Computed values

perovskite-structured SrTiO3, (110) film clamped to the lattice of CaRuO3, space group Imm2; r²SCAN+rVV10 (remark: not checked against measurements); Ti effective coordination number 6; largest titanium shift from the ideal position 0.02 Å; largest oxygen shift from the ideal position 0.21 Å